DFT results

compound  case  method  remark  result
amorphous MoO₃, OH coverage 4.1 nm⁻² (native MoOx model)  reaction Ru(EtCp)2 → C14H17Ru* + H* (by C-H scission; Ru(EtCp)2 = bis(ethylcyclopentadienyl)ruthenium) at a full inhibitor layer of aniline (bound by aniline + OH* → C6H6N* + H2O; 2.7 per nm²), cell footprint 1.46 nm²  rev-vdW-DF2//r²SCAN+rVV10  not checked against measurements; one patch of a glass that a learned potential made  reaction energy from the separated reactants to the adsorbed products -0.26 eV
amorphous SiO2 with 4.1 OH per nm²  reaction O-H* + Cu(hfac)2 → O-Cu(hfac)* + Hhfac (Cu(hfac)2 = bis(hexafluoroacetylacetonato)copper), 2.90 nm² cell  r²SCAN+rVV10  not checked against measurements; one patch of a glass that a learned potential made; the slab has a lower form  reaction energy from the separated reactants to the adsorbed products -0.44 eV; overall reaction energy, separated reactants to separated products 0.22 eV; desorption energy of the gaseous by-product 0.66 eV
bare amorphous HfO2  reaction Ru(dmbd)(CO)3 → RuC9H10O3* (in which its C bonds to the surface's O; Ru(dmbd)(CO)3 = tricarbonyl(2,3-dimethylbutadiene)ruthenium), 1.19 nm² cell  r²SCAN+rVV10  not checked against measurements; one patch of a glass that a learned potential made  reaction energy from the separated reactants to the adsorbed products -1.70 eV
bare Cu(111)  reaction Ru(C6H6)(chd) → Ru(chd)* + C6H6* (Ru(C6H6)(chd) = (benzene)(1,3-cyclohexadiene)ruthenium), 0.88 nm² cell  RPBE//r²SCAN+rVV10  not checked against measurements  reaction energy from the separated reactants to the adsorbed products 1.78 eV
clean (0001) facet of Ru  reaction Ru(tmm)(CO)3 → C7H5O3Ru* + H* (by C-H scission; Ru(tmm)(CO)3 = tricarbonyl(trimethylenemethane)ruthenium) at a full inhibitor layer of diethyl sulfide (bound by Et2S → C2H5S* + C2H5*; 2.5 per nm²), cell footprint 1.57 nm²  rev-vdW-DF2//r²SCAN+rVV10  not checked against measurements; the inhibitors move aside, over an unknown barrier  reaction energy from the separated reactants to the adsorbed products -0.79 eV
TiN(111), with a full layer of O in the places of the next N, and H on one O in three, carrying the product of O-H* + MoCp2H2 → O-MoH(C5H5)2* + H2  reaction MoH(C5H5)2* + H2 → MoH2(C5H5)* + CpH, cell footprint 0.93 nm²  r²SCAN+rVV10  not checked against measurements; the precursor's own reaction is doubtful; the reference surface relaxed to a lower form  overall reaction energy, separated reactants to separated products -0.06 eV
bare W(110)  reaction Mo(NtBu)2(NMe2)2 → Mo(NtBu)(NMe2)2* + NtBu* (Mo(NtBu)2(NMe2)2 = bis(tert-butylimido)bis(dimethylamido)molybdenum) at a full inhibitor layer of aniline (bound by aniline → C6H6N* + ½ H2; 2.7 per nm²), less one molecule per cell,, 1.48 nm² cell  optB88-vdW//r²SCAN+rVV10  not checked against measurements  reaction energy from the separated reactants to the adsorbed products -1.57 eV
amorphous Si₃N₄ with 4.3×10¹⁴ cm⁻² NH₂ and 4.3×10¹⁴ cm⁻² NH  reaction Ru(tmm)(CO)3 → Ru(tmm)(CO)2* + CO (Ru(tmm)(CO)3 = tricarbonyl(trimethylenemethane)ruthenium) at a full inhibitor layer of phenol (bound by phenol → C6H5O* + H*; 1.7 per nm²), less one molecule per cell,, cell footprint 1.16 nm²  HSE06-D3(BJ)//r²SCAN+rVV10  not checked against measurements; its edge-sharing tetrahedra may be unusually reactive; one patch of a glass that a learned potential made; the slab has a lower form  reaction energy from the separated reactants to the adsorbed products -0.01 eV; overall reaction energy, separated reactants to separated products 0.23 eV
Si(110) surface with each topmost Si atom capped by one hydrogen atom  reaction Mo(CO)6 → Mo(CO)5* + CO, cell footprint 1.25 nm²  rev-vdW-DF2//r²SCAN+rVV10  not checked against measurements  reaction energy from the separated reactants to the adsorbed products 0.57 eV; overall reaction energy, separated reactants to separated products 0.68 eV; desorption energy of the gaseous by-product 0.11 eV